First-principles data

Formula, Symmetry, Theory, Result
Cs₂Zr₉Ir₁₂Al₅Sb₂, "P4̄m2, no. 115", r2SCAN, calculated density 10.35 g/cm^3; formation energy with respect to competing phases 107 meV atom⁻¹; atomisation energy per atom 6.24 eV atom⁻¹; density of states at the Fermi level 0.44 per eV per atom
LiSrAs, P-6m2, r2SCAN, calculated density 3.92 g/cm^3; atomisation energy per atom 3.25 eV atom⁻¹
tin niobium oxide (SnNb₂O₆), "P3, no. 143", r2SCAN, calculated density 5.25 g/cm^3; formation energy with respect to competing phases 86 meV atom⁻¹; atomisation energy per atom 6.19 eV atom⁻¹
tantalum tungsten carbide (TaW₂C₃), "P6̄2m, no. 189", r2SCAN, calculated density 15.06 g/cm^3; formation energy with respect to competing phases 159 meV atom⁻¹; atomisation energy per atom 7.98 eV atom⁻¹; density of states at the Fermi level 0.36 per eV per atom